Q: What does r2SCAN give for Ca8In2Ge (C2/m)?
A: The Ge NQCC (absolute value) is 21.5 MHz and the highest Ge NQR frequency is 3.58 MHz.

Task: estimate the r2SCAN result for Rb3NaIrO4 (C2/c).
Answer: Ir NQCC (absolute value) 1073 MHz and highest Ir NQR frequency 537 MHz

Task: estimate the r2SCAN result for Ba2Pd6AuP (C2/m).
Answer: Au NQCC (absolute value) 635 MHz and highest Au NQR frequency 320 MHz

Q: What does r2SCAN give for Mg2IrZn3 (R-3m)?
A: The Ir NQCC (absolute value) is 144 MHz and the highest Ir NQR frequency is 72.1 MHz.